- WGeSi(100) (No. 107), t_film = 8.1 Å: r2SCAN average nearest-neighbor distance 2.579 Å, film thickness t from the outermost nuclear positions 6.701 Å, minimum distance between any two atoms 2.504 Å
- TiCuAl3 (P3m1): PBEsol lattice parameter along the a axis 4.164 Å, cell parameter along the c axis 5.425 Å, ρ 3.921 g/cm^3, average nearest-neighbor distance 2.568 Å, minimum distance between any two atoms 2.423 Å
- HfS2, two-dimensional (2D) nanosheet: LDA calculated band-gap energy 1.1 eV
- ordered Zr0.5Ti0.5N(11-20) (No. 166), t_film = 4.7 Å: MACE-MPA-0 (machine-learned potential) surface energy σ 2.6 J m⁻²
- BaCa2F6 (No. 164): PBEsol (remark: without LO-TO splitting) highest phonon wavenumber at q = 0 (without LO–TO splitting) 391 1/cm
- Pb2ZrSnO6 (No. 225): SevenNet-l3i5 (machine-learned potential) formation energy from the elements -1.9 eV per atom
- beta-Si3N4 (P63/m), (0001) surface, 4.4 Å film: PBE0@PBE VBM depth below vacuum 7.1 eV
- ordered InP0.8As0.2(11-20) (No. 160), t_film = 4.2 Å: r2SCAN conduction band minimum below the vacuum level 3.5 eV